Calculations on Al3C6Mn4Mo3Sc2 (P-62m) (double counting: fixed, bands: r2scan, kelvin: 600) with r2SCAN+DMFT at 600 K with a fixed double counting, paramagnetic yield a DMFT-calculated electronic gap of the paramagnet of 0.0 eV, a largest dynamically screened local magnetic moment along a single axis in the paramagnetic phase (DMFT) of 0.86 Bohr magnetons and a maximum DMFT instantaneous local moment √⟨m_z²⟩ of 2.15 Bohr magnetons.
With r2SCAN+DMFT at 600 K with a fixed double counting, paramagnetic, we obtain for Fe6H (P4/nmm) (double counting: fixed, kelvin: 600) a DMFT-calculated electronic gap of the paramagnet of 0.0 eV.
With PBEsol+DMFT at 600 K with a fixed double counting, paramagnetic, we obtain for VTe2 (C2/m) (double counting: fixed, kelvin: 600) a DMFT-calculated electronic gap of the paramagnet of 0.0 eV, a mass renormalisation factor within DMFT of 2.20, a DMFT Sommerfeld coefficient per mole of formula units of 19.9 mJ/(mol K²), a largest dynamically screened local magnetic moment along a single axis in the paramagnetic phase (DMFT) of 1.20 Bohr magnetons and a maximum DMFT instantaneous local moment √⟨m_z²⟩ of 2.19 Bohr magnetons.
With r2SCAN+DMFT at 600 K, paramagnetic, we obtain for cubic BaO3V (double counting: following, bands: r2scan, kelvin: 600) a DMFT-calculated electronic gap of the paramagnet of 0.0 eV, a largest dynamically screened local magnetic moment along a single axis in the paramagnetic phase (DMFT) of 0.44 Bohr magnetons and a maximum DMFT instantaneous local moment √⟨m_z²⟩ of 1.57 Bohr magnetons.
With r2SCAN+DMFT at 600 K with a fixed double counting, paramagnetic, we obtain for Fe3Ni2Si3 (P6_3/mcm) (double counting: fixed, bands: r2scan, kelvin: 600) a DMFT-calculated electronic gap of the paramagnet of 0.0 eV, a largest dynamically screened local magnetic moment along a single axis in the paramagnetic phase (DMFT) of 0.60 Bohr magnetons and a maximum DMFT instantaneous local moment √⟨m_z²⟩ of 1.80 Bohr magnetons.
Calculations on Cu2Th2O7 (Fd-3m) (double counting: following, kelvin: 600) with r2SCAN+DMFT at 600 K, paramagnetic yield a DMFT-calculated electronic gap of the paramagnet of 0.0 eV, a mass renormalisation factor within DMFT of 1.49, a DMFT Sommerfeld coefficient per mole of formula units of 15.4 mJ/(mol K²), a largest dynamically screened local magnetic moment along a single axis in the paramagnetic phase (DMFT) of 0.23 Bohr magnetons and a maximum DMFT instantaneous local moment √⟨m_z²⟩ of 0.95 Bohr magnetons.
With PBEsol+DMFT at 600 K with a fixed double counting, paramagnetic, we obtain for CoNi6Zn (Fm-3m) (double counting: fixed, kelvin: 600) a DMFT-calculated electronic gap of the paramagnet of 0.0 eV, a mass renormalisation factor within DMFT of 2.10, a DMFT Sommerfeld coefficient per mole of formula units of 95.6 mJ/(mol K²), a largest dynamically screened local magnetic moment along a single axis in the paramagnetic phase (DMFT) of 1.00 Bohr magnetons and a maximum DMFT instantaneous local moment √⟨m_z²⟩ of 1.67 Bohr magnetons.
Calculations on CrTe2Tl (P-3m1) (double counting: fixed, kelvin: 600) with PBEsol+DMFT at 600 K with a fixed double counting, paramagnetic yield a DMFT-calculated electronic gap of the paramagnet of 0.0 eV, a largest dynamically screened local magnetic moment along a single axis in the paramagnetic phase (DMFT) of 3.50 Bohr magnetons and a maximum DMFT instantaneous local moment √⟨m_z²⟩ of 3.69 Bohr magnetons.